DFT results

* Ba3Sr6La6Al6Re4O35 (Immm, No. 71): r²SCAN E_f -3.1 eV per atom
* FeSnSe3 (Cccm, No. 66): r2SCAN+rVV10 E_f -0.3 eV per atom
* YGaO2 (R-3m, No. 166): r²SCAN E_f -2.4 eV per atom
* Y6TiF22 (P-1, No. 2): r2SCAN+rVV10 E_f -4.4 eV per atom
* AlSbO3 (P4/nmm, No. 129): r2SCAN+rVV10 E_f -2.3 eV per atom
* Ga8Si (I4/mmm, No. 139): r²SCAN E_f 0.2 eV per atom
* SrZnAl2S5 (P21, No. 4): r²SCAN E_f -1.5 eV per atom
* NbRuWTe6 (Pmn21, No. 31): r2SCAN+rVV10 E_f -0.3 eV per atom